First-principles data

4H-carborundum in P63mc, no. 186, Fe at an interstitial site, 4H polytype, charge -1, spin 1/2, about C1 symmetry, nucleus: C with 4 Si at 1.78 to 1.94 Å and 1 Fe at 2.02 Å, 2.02 Å from the atom with the most spin; HSE06; principal ¹³C hyperfine coupling constant of smallest magnitude: -5.04 MHz; intermediate-magnitude principal value of the ¹³C hyperfine tensor: -10.1 MHz; principal ¹³C hyperfine coupling constant of largest magnitude: -11.1 MHz; core spin-polarisation contribution to the ¹³C Fermi contact term: 0.34 MHz